DFT results

- gallium antimonide GaSb (#216), Ga primary knock-on atom (PKA), single 8.29 eV recoil event in a 144-atom cell at 0 K, 4-fold Sb coordination, launched ~3° from [110] and 38° from the vector to a bonded neighbour, initial line of flight passing 0.2 Å from the Ga atom 4.3 Å ahead: r2SCAN molecular dynamics ΔE_pot at 60.65 fs (relative to the pristine crystal) 3.41 eV, ΔE_pot at 89.26 fs (relative to the pristine crystal) 4.71 eV, ΔE_pot at 128.85 fs (relative to the pristine crystal) 6.18 eV, ΔE_pot at 196.35 fs (relative to the pristine crystal) 7.14 eV, ΔE_pot at 293.85 fs (relative to the pristine crystal) 6.49 eV, ΔE_pot at 436.35 fs (relative to the pristine crystal) 5.25 eV
- indium gallium arsenide InGaAs2, As primary knock-on atom (PKA), CuAu-ordered zinc blende, struck atom bonded to 2 Ga and 2 In, 144-atom supercell at 0 K, kick about 3° off [-1-1-1] and 2° off the nearest bond, aimed 0.1 Å wide of the In atom 2.6 Å ahead, single trajectory following a 11.9 eV recoil: r2SCAN molecular dynamics ΔE_pot at 62.01 fs (relative to the pristine crystal) 2.56 eV, ΔE_pot at 91.34 fs (relative to the pristine crystal) 6.03 eV, ΔE_pot at 134.36 fs (relative to the pristine crystal) 7.75 eV, ΔE_pot at 201.86 fs (relative to the pristine crystal) 8.94 eV, ΔE_pot at 306.86 fs (relative to the pristine crystal) 8.08 eV, ΔE_pot at 451.32 fs (relative to the pristine crystal) 8.09 eV
- gallium nitride GaN (#186), N primary knock-on atom (PKA), wurtzite-type, 192-atom supercell at 0 K, one trajectory, recoil atom 4-fold coordinated by Ga, launched with 17.2 eV along [-1 0.57 0.43 0.55], 33° from head-on with a bonding partner, Ga atom 1.6 Å along the launch line and 1.1 Å off it: RPBE on r2SCAN geometries (remark: not checked against measurements) trajectory's peak potential energy above that of the defect-free crystal 13.33 eV
- AlN (P63mc), recoiling Al atom, wurtzite structure, bonded to 4 N, 192-atom cell at 0 K, kicked about 3° off [0001], 3° from pointing at a bonded neighbour, on a line that passes 0.1 Å from the N atom 1.9 Å ahead, one trajectory after a recoil of 106 eV: r2SCAN molecular dynamics ΔE_pot at 3.28 fs (relative to the pristine crystal) 26.12 eV, ΔE_pot at 5.07 fs (relative to the pristine crystal) 38.03 eV, ΔE_pot at 7.03 fs (relative to the pristine crystal) 17.78 eV, ΔE_pot at 10.82 fs (relative to the pristine crystal) 54.25 eV, ΔE_pot at 16.02 fs (relative to the pristine crystal) 40.00 eV, ΔE_pot at 23.92 fs (relative to the pristine crystal) 44.34 eV
- BN, N primary knock-on atom (PKA), h-BN structure, bonded to 3 B, 192-atom cell, 0 K, r2SCAN+rVV10 lattice parameters, PKA direction [0 -1 1 0.32] in four-index notation, 63° off-bond, 1.2 Å impact parameter on the B atom 2.6 Å ahead, individual trajectory, recoil energy 24.8 eV: PBEsol on r2SCAN geometries (remark: not checked against measurements) trajectory's peak potential energy above that of the defect-free crystal 18.89 eV
- tungsten selenide WSe2, W primary knock-on atom (PKA), 2H stacking, CN = 6 (Se), 150-atom cell, 0 K, cell parameters from r2SCAN+rVV10, launched about 3° from a bond line but away from the bonded atom, 42° off the nearest bond, 47° to c, miss distance 1.4 Å from the Se atom 3.9 Å in front, one MD trajectory, 24.8 eV PKA: DFT-r2SCAN (remark: not checked against measurements) trajectory's peak potential energy above that of the defect-free crystal 19.90 eV
- Si2N2O, recoiling N atom, sinoite structure, axes c < b < a, bonded to 3 Si, 200-atom cell at 0 K, kicked along [0.71 -0.33 1], 32° from pointing at a bonded neighbour, on a line that passes 0.9 Å from the Si atom 1.4 Å ahead, one trajectory after a recoil of 29.7 eV: RPBE on r2SCAN geometries (remark: not checked against measurements) trajectory's peak potential energy above that of the defect-free crystal 20.48 eV
- aluminum arsenide AlAs (#216), Al primary knock-on atom (PKA), 10.9 eV transferred to an atom coordinated to 4 As, single event, 144 atoms per cell, 0 K, initial momentum along [0.27 -0.77 1], 48° off the direction to a bonded atom, Al lying 3.9 Å downrange at a lateral offset of 1.0 Å: r2SCAN molecular dynamics ΔE_pot at 405.04 fs (relative to the pristine crystal) 7.38 eV
- indium gallium zinc oxide InGaZnO4, O primary knock-on atom (PKA), layered Ga/Zn-ordered phase, axes b < a < c, first shell 1 Ga and 3 In, N = 182, 0 K, initial velocity along [1 -0.25 -0.31], 65° from the nearest neighbour bond, O atom 4.5 Å along the track at 0.7 Å impact parameter, one trajectory, recoil energy 13.1 eV: PBEsol on r2SCAN geometries (remark: not checked against measurements; may be off, as a trajectory didn't conserve energy well; may depend on the k-points and the cell's size) trajectory's peak potential energy above that of the defect-free crystal 8.70 eV
- tungsten sulfide WS2, S primary knock-on atom (PKA), 2H stacking, PKA with 3 bonded W, 150-atom cell, 0 K, lattice from r2SCAN+rVV10, launched along [-0.11 -0.89 1 -0.55] (104° from a bonded neighbour), path 1.1 Å from the S atom 4.7 Å in front, one trajectory with 15.7 eV recoil energy: r2SCAN molecular dynamics ΔE_pot at 40.21 fs (relative to the pristine crystal) 11.51 eV, ΔE_pot at 58.05 fs (relative to the pristine crystal) 11.40 eV, ΔE_pot at 88.18 fs (relative to the pristine crystal) 10.25 eV, ΔE_pot at 131.73 fs (relative to the pristine crystal) 12.20 eV, ΔE_pot at 201.05 fs (relative to the pristine crystal) 11.76 eV, ΔE_pot at 294.48 fs (relative to the pristine crystal) 10.45 eV
- aluminum fluoride AlF3, F primary knock-on atom (PKA), α-AlF3, 2-fold coordinated by Al, 176-atom supercell at 0 K, recoil along [-0.58 -0.37 0.94 1], 82° from the nearest bond direction, impact parameter 0.9 Å to the F atom 2.8 Å ahead, single trajectory at 18.8 eV recoil energy: r2SCAN molecular dynamics ΔE_pot at 30.89 fs (relative to the pristine crystal) 10.75 eV, ΔE_pot at 44.8 fs (relative to the pristine crystal) 12.24 eV, ΔE_pot at 69.83 fs (relative to the pristine crystal) 12.81 eV, ΔE_pot at 101.85 fs (relative to the pristine crystal) 11.47 eV, ΔE_pot at 152.94 fs (relative to the pristine crystal) 11.02 eV, ΔE_pot at 226.49 fs (relative to the pristine crystal) 10.11 eV